Within r2SCAN+rVV10, the (100) surface of In2SiS3 in #2 (top layer In, then S, from the bulk band edges) is found to have an electron affinity χ of 3.41 eV. The (100) surface of KNH2SO3 in Pbcm (ending in O over S, from the bulk band edges) was studied in DFT-HSE06, where its electron affinity χ equals 1.89 eV. Within r2SCAN+rVV10, the (001) surface of KAgSe in #129 (top layer K, then Se, from the bulk band edges) is found to have an electron affinity χ of 1.49 eV. The (01-12) surface of Na2Ta4O11 in #167 (top layer 0.5 Na (out of NaO), then O, 2 O, Ta, O, Ta, O, Ta, 2 O, O, NaO and TaO, from the bulk band edges) was studied in DFT-HSE06, where its electron affinity χ equals 3.44 eV. Within DFT-HSE06, the (001) surface of Y3MoO7 in #20 (top layer 2 O, then YMo, from the bulk band edges) is found to have an electron affinity χ of 3.69 eV. Within r2SCAN+rVV10, the (010) surface of C11H18CdO10 in P-1 (ending in 4 H (out of H4O) over H, CHO, O (out of H4O) and H, from the bulk band edges) is found to have an electron affinity χ of 1.55 eV. The (110) surface of PbBiVO5 in C2/m (ending in Bi over O, from the bulk band edges) was studied in DFT-HSE06, where its electron affinity χ equals 2.16 eV. Within r2SCAN+U, the (10-14) surface of ilmenite-type ZnMnO3 (top layer O, then 2 O, from the bulk band edges) is found to have an electron affinity χ of 5.23 eV. Within DFT-HSE06, the (310) surface of Bi12GeO20 in #197 (top layer Bi (out of Bi2O3), then a half-occupied layer of O, 3 O, a half-occupied layer of O, O, BiO3 (out of Bi2O3) and BiO, from the bulk band edges) is found to have an electron affinity χ of 2.18 eV. The (10-14) surface of CaFe2Sb2(PO4)6 in #148 (top layer a half-occupied layer of O, then 2 O and FeSb, from the bulk band edges) was studied in r2SCAN+U, where its electron affinity χ equals 4.80 eV. Within DFT-HSE06, the (110) surface of K2NaNiF6 in #139 (top layer F, then 2 K, from the bulk band edges) is found to have an electron affinity χ of 4.53 eV. Within DFT-HSE06, the (0001) surface of Gd2(C3H2O6)3·6H2O in #155 (top layer Gd, then 3 O, from the bulk band edges) is found to have an electron affinity χ of 2.14 eV. The (001) surface of Ti2Pt2AlSb in #122 (top layer a half-occupied layer of Pt, then Ti2AlSb, from the bulk band edges) was studied in DFT-HSE06, where its electron affinity χ equals 3.42 eV. The (001) surface of Sr2SnVO6 in #14 (top layer Sr2O2, then 2 O, from the bulk band edges) was studied in r2SCAN+U, where its electron affinity χ equals 1.55 eV. The (110) surface of LaPtO3 in #57 (top layer 2 O, then La, from the bulk band edges) was studied in DFT-r2SCAN, where its electron affinity χ equals 3.97 eV. Within DFT-HSE06, the (110) surface of Mg2CdSeS2 in #36 (top layer MgS, then CdSe, from the bulk band edges) is found to have an electron affinity χ of 3.64 eV. The (210) surface of cubic perovskite CaTiO3 (top layer CaO, then TiO2, from the bulk band edges) was studied in DFT-HSE06, where its electron affinity χ equals 2.17 eV. Within DFT-HSE06, the (100) surface of Ba2HgS3 in #62 (top layer Ba, then S, from the bulk band edges) is found to have an electron affinity χ of 2.74 eV. The (101) surface of Bi2O2Te in #139 (top layer a half-occupied layer of Te, then O, from the bulk band edges) was studied in DFT-r2SCAN, where its electron affinity χ equals 4.97 eV. The (001) surface of CaGa2S4 in #70 (top layer a half-occupied layer of Ca, then S, Ga2S2, S and Ca, from the bulk band edges) was studied in DFT-HSE06, where its electron affinity χ equals 1.53 eV. The (1-10) surface of Cs4B9S9 in #2 (top layer S, then Cs, from the bulk band edges) was studied in DFT-r2SCAN, where its electron affinity χ equals 1.61 eV. The (10-11) surface of Na2Hf(OH)6 in #148 (top layer H, then O and Na, from the bulk band edges) was studied in DFT-HSE06, where its electron affinity χ equals -0.36 eV. The (221) surface of ordered Sr0.25Ca0.75F2 in #221 (top layer a half-occupied layer of F, then 2 Ca, from the bulk band edges) was studied in DFT-HSE06, where its electron affinity χ equals -0.08 eV. Within DFT-r2SCAN, the (21-30) surface of 6H-ZnS (top layer a half-occupied layer of ZnS, then ZnS, from the bulk band edges) is found to have an electron affinity χ of 3.62 eV. When ZnS (zincblende, F-43m) is measured, the electron affinity is 3.9 eV. Within DFT-HSE06, the (110) surface of tetragonal TlS in I4/mcm (ending in half a plane of Tl over S, from the bulk band edges) is found to have an electron affinity χ of 3.60 eV. The (101) surface of BaMn2As2 in #139 (top layer As, then Mn, from the bulk band edges) was studied in DFT-r2SCAN, where its electron affinity χ equals 3.95 eV. The (001) surface of K2Na(NH2)3 in #84 (top layer a half-occupied layer of K, then 2 H, from the bulk band edges) was studied in DFT-r2SCAN, where its electron affinity χ equals 1.37 eV. Within DFT-r2SCAN, the (110) surface of Ag2MgInF7 in #74 (top layer a half-occupied layer of F, then F and 2 F, from the bulk band edges) is found to have an electron affinity χ of 4.99 eV. The (210) surface of luzonite-type In0.25Ga0.75P (top layer a half-occupied layer of Ga, then P, from the bulk band edges) was studied in DFT-HSE06, where its electron affinity χ equals 3.41 eV. Within DFT-HSE06, the (10-10) surface of BaZnO2 in #152 (top layer Ba, then O, from the bulk band edges) is found to have an electron affinity χ of 0.01 eV. The (010) surface of CdZn4Se4S in Imm2 (ending in Se over Zn and Zn, from the bulk band edges) was studied in DFT-HSE06, where its electron affinity χ equals 4.10 eV. The (100) surface of BiNbO4 in C2/c (ending in half a plane of Bi over O, from the bulk band edges) was studied in DFT-HSE06, where its electron affinity χ equals 1.85 eV.